First-principles data

[PBE+D3(BJ)] Ti₂N₂FBr in Pmm2, #25, 2D form, 2 layers: cleavage energy = 0.34 J/m2
[GGA-PBEsol] InAlN2 in R3m, O substituting for N (next to 1 Al and 3 In), 1 in 14: substitution energy = -2.11 eV
[PBE+D3(BJ)] antimony(III) selenide in Pnma, #62, 2D form, 1 layer: mean distance to the nearest neighbour = 2.714 Å, height between the outermost atoms = 6.218 Å, lattice constant a = 3.993 Å, lattice constant b = 9.772 Å
[r²SCAN] indium metal, (110) surface slab, about 15 Å thick: work function = 4.00 eV